{"compound": "aqueous conversion of [Ti(NH2O)(OH)3(H2O)] (octahedral, singlet, ligand bound by 1 O on N and 1 amine N) to [Ti(NH2O)(OH)3(H2O)2] (pentagonal bipyramidal, singlet, ligand bound by 1 O on N and 1 amine N)", "system": "balanced by liquid water; ligand, in any protonation state: hydroxylamine", "method": "ωB97M-V/SMD//B3LYP-D4 with 12 explicit outer waters and a learned potential's vibrations", "remark": "not checked against measurements; unsure by about 10 kJ/mol", "standard-state Gibbs free energy change (25 °C) [kJ mol⁻¹]": 17.0}
{"compound": "reactant-side complex on the gas-phase potential energy surface for Mo(CO)5 + Si(NH2)(OSiH3)3 → MoH(NHSi(OSiH3)3)(CO)5", "system": "singlet; second reactant: a molecular model of an amino group on oxide; surface modeled: silicon oxynitride", "method": "ωB97X-D3(BJ)", "H–N distance (bond broken in the reaction) [Å]": 1.01, "H-N MBO (bond broken on reaction)": 0.91, "Mo-H internuclear distance for the bond formed in going from reactants to products [Å]": 2.83, "Mayer bond order of the Mo–H bond formed in the reaction": 0.03, "Mo-N internuclear distance for the bond formed in going from reactants to products [Å]": 2.36, "Mayer bond order of the Mo–N bond formed in the reaction": 0.34}
{"compound": "N in place of one Ru atom in the top plane of the stepped Ru(10-15) surface", "system": "N relaxes off the site", "method": "rev-vdW-DF2", "perpendicular height of nitrogen measured from the outermost atoms of the clean surface [Å]": -0.77, "off-centre displacement of the nitrogen atom [Å]": 0.89, "nearest N–Ru separation [Å]": 1.96, "q_Bader(N) [e]": -0.86, "largest shift in a host atom's position [Å]": 0.12}
{"compound": "β-Si3N4(0001) with 6.0 NH2/nm² and 6.0 NH/nm²", "system": "gain peak (mostly the N-H stretch of hydrogen-bonded NH2 bonded to two Si) in the infrared difference spectrum (after less before, reacting groups only, field normal to the surface, 20 cm-1 line width) of the step N-H* + MoCl5 → N-MoCl4* + HCl, simulation cell of 1.5 nm²", "method": "r²SCAN+rVV10", "remark": "not checked against measurements; the product may have lower forms", "height-matched single-line IR intensity gained per simulation cell [km/mol]": 89}
{"compound": "amorphous Al2O3 with 7.2 OH per nm²", "system": "reaction SiMe2(C2H4CF3)(NMe2) → SiMe2(C2H4CF3)* + NMe2* (SiMe2(C2H4CF3)(NMe2) = (dimethylamino)dimethyl(3,3,3-trifluoropropyl)silane), 1.11 nm² cell", "method": "r²SCAN+rVV10", "remark": "this method missed its lab check on barriers; crowded by its periodic images; one patch of a glass that a learned potential made; other bonds change too; the slab has a lower form", "ΔE‡ (from the adsorbed state) [eV]": 1.52, "ETS relative to the separated reactants [eV]": 0.08}
{"compound": "reaction Al(CH3CH(CH3)O)(N(CH3)2)* → Al(N(CH3)2)* + CH3CH(CH3)O* on Al-terminated Al3Ti(110)", "method": "rev-vdW-DF2", "remark": "this method missed its lab check", "intrinsic activation energy of the surface step, from the adsorbed reactant [eV]": 0.99}
{"compound": "CH2CH* -> C2H2* + H* on PtSi(011) with Si termination, in the b < a < c setting", "method": "r²SCAN+rVV10//rev-vdW-DF2", "remark": "the same calculation in rev-vdW-DF2 missed its lab check", "intrinsic activation energy of the surface step, from the adsorbed reactant [eV]": 1.48}
{"compound": "substitutional Sn on the Te site in freestanding 2H-MoTe2 monolayer", "method": "hybrid DFT (HSE06)", "remark": "a charge is only barely stable", "equilibrium charge state at midgap [e]": 0.00, "highest stable charge state [e]": 1, "lower end of the range of stable charges [e]": -1}
{"compound": "the gas-phase dissociative electron attachment e⁻ + CH2CHO → C2H3⁻ + O", "system": "parent molecule: vinoxy radical", "method": "PBE0-D3(BJ)//ωB97X-D3(BJ)", "remark": "not checked against measurements", "thermochemical reaction threshold ΔE(0 K) [eV]": 4.98}
{"compound": "BaRu2P2", "space_group": "I4/mmm", "system": "relaxed using the r2SCAN functional", "method": "HSE06 + Boltzmann transport with a constant relaxation time", "remark": "the same calculation in r2SCAN missed its lab check on Hall coefficients for a constant mean free path", "ordinary Hall coefficient R0 at 295 K in a weak field parallel to a (negative for electron-like carriers) [×10⁻¹⁰ m³/C]": 5.25, "295 K low-field ordinary Hall coefficient (B along c, electrons negative, holes positive) [×10⁻¹⁰ m³/C]": -10.8, "direction-averaged ordinary low-field Hall coefficient RH at 295 K (negative for electrons) [×10⁻¹⁰ m³/C]": -0.088}
{"compound": "SiCl2CH3* dissociation to SiClCH3* + Cl* at the (110) surface of molybdenum", "method": "r²SCAN+rVV10//rev-vdW-DF2", "remark": "not checked against measurements", "energy of reaction with all species adsorbed separately [eV]": -0.59}
{"compound": "a-InGaZnO4 at a low density of 5.53 g/cm³", "system": "O atom (neighbours Ga at 1.89 Å (which has 4 O), Ga at 1.91 Å (3 O), In at 2.12 Å (5 O); 3.04 Å from the defect) at an O vacancy (charge +1; the missing O was bonded to 1 Ga and 2 Zn; nearest metals Ga at 1.6 Å, Zn at 1.9 Å, Ga at 3.0 Å, Zn at 3.2 Å and Ga at 3.7 Å)", "method": "DFT (r2SCAN)", "remark": "a learned potential made the glass; this form is never the stable one in HSE06", "atomic s spin population ρs in the PAW sphere [electrons]": 0.005, "p spin population ρp inside the atom's PAW sphere [electrons]": 0.048}